Simulation summary

Within HSE06@PBE, PbSnS2(010) surface (Amm2, #38) (6.2 Å film) is found to have an electron affinity χ of 3.79 eV.